Calculated properties

Calculations on BiGa2S4 (P4/nnc, no. 126) with r2SCAN yield a shear modulus of 20 GPa and a Young's modulus of 47 GPa. With r2SCAN+rVV10, we obtain for Sc3Ge2Te (Pmmn) a shear modulus of 49 GPa and a Young's modulus of 121 GPa. Calculations on the (101) surface of Na3O(OH) (Pnma) with r2SCAN yield a surface energy of 0.5 J/m2. Calculations on K3PO4 (Pnma, no. 62) with HSE06 yield a calculated band gap of 6.2 eV. With HSE06, we obtain for Sr9Lu3ScGa2O18 (P-3, no. 147) a calculated band gap with spin-orbit coupling of 5.21 eV. Calculations on GeSi5C6 (P-4m2, no. 115) with r2SCAN+rVV10 yield a shear modulus of 195 GPa and a Young's modulus of 453 GPa. With r2SCAN+rVV10, we obtain for Cd14GeTe16 (P1) a shear modulus of 13 GPa and a Young's modulus of 35 GPa. With HSE06, we obtain for Cu2SiTe2Se (Cmc21, no. 36) a calculated least direct gap of 1.20 eV and a calculated band gap with spin-orbit coupling of 0.95 eV.